First-principles data

formula & symmetry & system & theory & remark & result \\
\hline
t-ZrO$_{2}$ & - & electron carriers & HSE06 + SOC & - & thermopower S with 1e+18 carriers/cm³ at 600 K -578 μV K⁻¹; thermopower S with 1e+19 carriers/cm³ at 600 K -381 μV K⁻¹; thermopower S with 1e+20 carriers/cm³ at 600 K -195 μV K⁻¹; thermopower S with 1e+21 carriers/cm³ at 600 K -92 μV K⁻¹ \\
BaLa$_{2}$Ti$_{3}$O$_{10}$ & Cmcm & electron carriers & HSE06 + SOC & - & thermopower S with 1e+18 carriers/cm³ at 600 K -534 μV K⁻¹; thermopower S with 1e+19 carriers/cm³ at 600 K -336 μV K⁻¹; thermopower S with 1e+20 carriers/cm³ at 600 K -141 μV K⁻¹ \\
CsClO$_{4}$ & Pnma & valence-band holes & r2SCAN + SOC & The holes are so heavy that they may hop rather than move in bands, which the calculation assumes & thermopower S with 1e+18 carriers/cm³ at 600 K 917 μV K⁻¹; thermopower S with 1e+19 carriers/cm³ at 600 K 718 μV K⁻¹; thermopower S with 1e+20 carriers/cm³ at 600 K 520 μV K⁻¹; thermopower S with 1e+21 carriers/cm³ at 600 K 321 μV K⁻¹ \\
Ca$_{3}$Al$_{3}$SbSi$_{2}$O$_{14}$ & P321 & electron carriers & HSE06 + SOC & - & thermopower S with 1e+18 carriers/cm³ at 600 K -494 μV K⁻¹; thermopower S with 1e+19 carriers/cm³ at 600 K -298 μV K⁻¹; thermopower S with 1e+20 carriers/cm³ at 600 K -125 μV K⁻¹ \\
PrAsS & Pnma & valence-band holes & r2SCAN + SOC & The undoped crystal's own electrons and holes change the coefficient by 10 μV/K or more up to 10¹⁸ per cm³ at 300 K, up to 10¹⁹ at 600 K and up to 10²⁰ at 900 K, and the second set's often at heavier doping and lower temperature too. Those values, of which some even have their sign reversed, hang on the gap, and on giving electrons and holes the same relaxation time. r2SCAN usually makes a gap too narrow. In the DFT code and without spin-orbit coupling, HSE06 gives these bands a gap of 0.05 eV & thermopower S with 1e+18 carriers/cm³ at 600 K -44 μV K⁻¹; thermopower S with 1e+19 carriers/cm³ at 600 K 47 μV K⁻¹; thermopower S with 1e+20 carriers/cm³ at 600 K 69 μV K⁻¹; thermopower S with 1e+21 carriers/cm³ at 600 K 56 μV K⁻¹ \\
CsCu2ICl2 & P21/m & holes & r2SCAN + SOC & - & thermopower S with 1e+18 carriers/cm³ at 600 K 732 μV K⁻¹; thermopower S with 1e+19 carriers/cm³ at 600 K 534 μV K⁻¹; thermopower S with 1e+20 carriers/cm³ at 600 K 336 μV K⁻¹; thermopower S with 1e+21 carriers/cm³ at 600 K 143 μV K⁻¹ \\
pectolite (NaCa$_{2}$Si$_{3}$O$_{8}$(OH)) & - & electron carriers & r2SCAN + SOC & - & thermopower S with 1e+18 carriers/cm³ at 600 K -489 μV K⁻¹; thermopower S with 1e+19 carriers/cm³ at 600 K -294 μV K⁻¹; thermopower S with 1e+20 carriers/cm³ at 600 K -120 μV K⁻¹ \\
C$_{5}$H$_{5}$Cs & Pnma & electron carriers & HSE06 + SOC & - & thermopower S with 1e+18 carriers/cm³ at 600 K -686 μV K⁻¹; thermopower S with 1e+19 carriers/cm³ at 600 K -488 μV K⁻¹; thermopower S with 1e+20 carriers/cm³ at 600 K -293 μV K⁻¹; thermopower S with 1e+21 carriers/cm³ at 600 K -118 μV K⁻¹ \\
Sr$_{3}$(BO$_{3}$)P & P6$_{3}$/mmc & electron carriers & HSE06 + SOC & - & thermopower S with 1e+18 carriers/cm³ at 600 K -458 μV K⁻¹; thermopower S with 1e+19 carriers/cm³ at 600 K -268 μV K⁻¹; thermopower S with 1e+20 carriers/cm³ at 600 K -140 μV K⁻¹; thermopower S with 1e+21 carriers/cm³ at 600 K -104 μV K⁻¹ \\
ordered Ba$_{0.5}$Sr$_{0.5}$ZnOTe & P3m1 & electron carriers & HSE06 + SOC & - & thermopower S with 1e+18 carriers/cm³ at 600 K -403 μV K⁻¹; thermopower S with 1e+19 carriers/cm³ at 600 K -219 μV K⁻¹; thermopower S with 1e+20 carriers/cm³ at 600 K -136 μV K⁻¹ \\
Hg$_{2}$P$_{2}$O$_{7}$·2H$_{2}$O & P-1 & valence-band holes & r2SCAN + SOC & The holes are so heavy that they may hop rather than move in bands, which the calculation assumes & thermopower S with 1e+18 carriers/cm³ at 600 K 771 μV K⁻¹; thermopower S with 1e+19 carriers/cm³ at 600 K 573 μV K⁻¹; thermopower S with 1e+20 carriers/cm³ at 600 K 374 μV K⁻¹; thermopower S with 1e+21 carriers/cm³ at 600 K 169 μV K⁻¹ \\
paraelectric SrBi$_{2}$Ta$_{2}$O$_{9}$ & I4/mmm & valence-band holes & r2SCAN + SOC & - & thermopower S with 1e+18 carriers/cm³ at 600 K 813 μV K⁻¹; thermopower S with 1e+19 carriers/cm³ at 600 K 615 μV K⁻¹; thermopower S with 1e+20 carriers/cm³ at 600 K 416 μV K⁻¹; thermopower S with 1e+21 carriers/cm³ at 600 K 217 μV K⁻¹ \\